Calculated properties

Sc2Ag2C [R-3m] by r²SCAN -> average volume per atom 17.3 Å^3/atom
Mn$_{2}$N [P6$_{3}$/mmc], P = 2 GPa by HISS -> average volume per atom 8.5 Å^3/atom